| Formula | Space group | System | Method | Remark | Result |
|---|---|---|---|---|---|
| a-SiO₂ slab with 4.1 surface OH per nm² | - | Mo(CO)6 adsorbed on a full inhibitor layer of bis(dimethylamino)dimethylsilane (bound by SiMe2(NMe2)2 + H* → SiC4H12N* + C2H7N; 2.1 per nm²), in-plane cell area 1.45 nm², pressure of the gas 10 Pa | transition-state theory on optB88-vdW//r²SCAN+rVV10 | not checked against measurements; one patch of a glass that a learned potential made; the slab has a lower form; with estimated vibrations | log10 of the equilibrium fractional coverage by the intact molecule, ignoring reactions (250 °C) -6.0 |
| single Mo adatom on 1 ML pseudomorphic Pd/Cu(111) | - | - | r²SCAN+rVV10 | this method missed its lab check on metal adatoms; a lower site may have been missed; the adatom is metastable, as it's lower once it enters or rearranges the surface; the adatom is partly embedded, or the surface buckles under it; functionals disagree on its spin; the added element's arrangement is assumed | adsorption energy from the free atom (negative if bound) -3.057 eV |
| low-density amorphous InGaZnO₄ (4.75 g/cm³) | - | O atom (bonded to 2 Ga and 1 Zn; 3.60 Å from the defect) at interstitial H (charge -1; as a hydroxyl; nearest metals Ga at 2.4 Å, Zn at 2.6 Å, In at 2.8 Å, Zn at 3.3 Å and Zn at 3.4 Å) | HSE06 on r²SCAN geometries | such values missed their lab check; a learned potential made the glass; metals trap two of the electrons, and in HSE06 such forms are almost never as stable as charge +1; includes a lasting rearrangement of the glass; the sign means little, as η is near 1 | quadrupole coupling C_Q of ¹⁷O 4.65 MHz |
| MoF6 adsorbed on bare monoclinic HfO2(-111) | - | coverage 0.76 per nm², intact | r²SCAN+rVV10 | not checked against measurements; at best metastable, as a reacted form is lower in r2SCAN+rVV10 | adsorption energy (negative if bound) -2.81 eV |
| adsorbed TiHI₃ + adsorbed H → adsorbed TiI₃ + adsorbed H₂ on Al-terminated Al₃Ti(110) | - | - | rev-vdW-DF2 | this method missed its lab check; the saddle is only one stage's, and another may be higher; DFT didn't follow the whole path | activation barrier from the separately adsorbed reactants 0.87 eV |
| orthorhombic ScSi | Cmcm | V_Sc-V_Si divacancy | PBEsol | the same calculation in r2SCAN missed its lab check on diffusion in compounds; a lower path may exist | migration barrier (along a) 1.79 eV; activation energy of diffusion, formation plus migration (along a, stoichiometric crystal at 300 °C) 5.51 eV; migration barrier (along b) 2.05 eV; activation energy of diffusion, formation plus migration (along b, stoichiometric crystal at 300 °C) 5.77 eV |
| Si2ON2 | Cmc21 | P on Si's site | HSE06 | this method missed its lab check | highest stable charge 1 e; lowest stable charge -1 e |
| bare α-Al2O3(0001) | - | etch step *OH + *OH → *O + H2O(g) (H2O forming from OH and a neighbouring OH; once the site has reacted with 2 HBr), 1.37 nm² cell | r²SCAN+rVV10 | not checked against measurements; the initial surface may have a lower form | reaction energy (to the separated products) 2.92 eV |
| wurtzite Al₀.₈₃Sc₀.₁₇N alloyed with In at 4.17% of the cation sites | - | fully relaxed, single Al₃₈Sc₈In₂N₄₈ SQS | LDA | - | longitudinal sound speed along c at open circuit 9.34 km/s |
| gaseous MoMe(CO)⁻ | - | quintet, anion of: carbonyl(methyl)molybdenum | PBE0-D3(BJ)//ωB97X-D3(BJ) | the singlet is spin-contaminated, so the true gap may differ much; a ground state's spin is unsure | electronic energy of the singlet relative to the quintet 0.35 eV |
| Pd_6 adsorbed on NH-for-N substituted TiN(111) (the next N layer fully replaced by NH) | - | most stable cluster geometry obtained, surface reaction not included | PBEsol | the same calculation in r2SCAN+rVV10 missed its lab check; an idealized termination | binding energy per atom against isolated adatoms (positive if bound) 1.12 eV; energy to detach one atom as an isolated adatom 1.76 eV; energy per atom relative to the bulk metal 1.74 eV; binding energy per atom against free atoms (positive if bound) 2.70 eV; energy to split into adsorbed clusters of 4 and 2 atoms 2.59 eV; energy to split into adsorbed clusters of 3 and 3 atoms 3.16 eV |
| a 2-atom Ta cluster on bare cubic TaN(100), distorted | - | lowest form found, unreacted with the surface | RPBE | the same calculation in r2SCAN+rVV10 missed its lab check; rests on an intact structure that is metastable against reacting with the surface; a soft, vacancy-free slab, unlike the real crystal | binding energy per atom against isolated adatoms (positive if bound) 0.91 eV; energy to detach one atom as an isolated adatom 1.82 eV; energy per atom relative to the bulk metal 2.24 eV; binding energy per atom against free atoms (positive if bound) 5.23 eV |
| perovskite-phase KTaO₃ | - | (001) film at 0% biaxial strain, space group Pm-3m, pseudocubic axes a ≤ b | PBEsol on r²SCAN+rVV10 geometries | this method missed its lab check | optical permittivity along a 5.46; optical permittivity along b 5.46; optical permittivity along c 5.46 |
| reaction SnH₂(C₂H₄)(g) + e⁻ → SnH(C₂H₄)⁺(g) + H⁻(g) + e⁻ | - | - | B2GP-PLYP-D3(BJ)//ωB97X-D3(BJ) | not checked against measurements | thermochemical threshold energy at 0 K 8.54 eV |
| oxo-transfer reaction RuOF₄ + CO → RuF₄ + CO₂ in the gas phase | - | - | PW6B95-D3(BJ)//ωB97X-D3(BJ) | the same calculation in ωB97M-V missed its lab check on transition metals' reaction enthalpies | reaction enthalpy at 298 K -232.4 kJ/mol |
| pristine W(110) | - | reaction [C9H15N2]* + Hf(NMe2)4 → NMe2* + [C9H15N2]Hf(NMe2)3* (Hf(NMe2)4 = tetrakis(dimethylamido)hafnium) at a full inhibitor layer of 1,3-diisopropylimidazol-2-ylidene (bound by IiPr → C9H15N2* + ½ H2; 1.3 per nm²), cell footprint 1.48 nm² | optB88-vdW//r²SCAN+rVV10 | not checked against measurements; from a constrained structure, not a true saddle | transition-state energy (relative to the separated reactants) 2.10 eV; activation barrier (from the adsorbed state) 3.34 eV |